First-principles data

gas-phase dissociative electron attachment e⁻ + SeH(NHMe) → SeH + NHMe⁻
functional: PBE0-D3(BJ)//ωB97X-D3(BJ)
remark: not checked against measurements
thermochemical threshold energy at 0 K: 1.87 eV

O–P bond cleavage in adsorbed PO, leaving O* and P*, on NiSi2(111) with Si termination
functional: optB88-vdW//rev-vdW-DF2
remark: the same calculation in rev-vdW-DF2 missed its lab check
activation barrier from the adsorbed reactant: 0.73 eV

amorphous SiO2 of low density, one H2 molecule, at one cell's bottleneck, in a ring of 9 Si and 9 O atoms, centred 2.32 Å from the nearest atom of the undisturbed glass, closest contact H to O 2.15 Å
functional: rev-vdW-DF2 on r2SCAN+rVV10 geometries
remark: not checked against measurements; the glass is a bond-switching model
barrier to permeation (highest point of the easiest path through the glass, relative to the free gas): 0.21 eV
barrier to diffusion (highest point of the easiest path through the glass, relative to the lowest site): 0.32 eV

gas-phase ion-pair formation e⁻ + AlHEt → AlEt⁺ + H⁻ + e⁻
functional: r2SCAN-D4//ωB97X-D3(BJ)
remark: not checked against measurements
thermochemical threshold energy at 0 K: 8.82 eV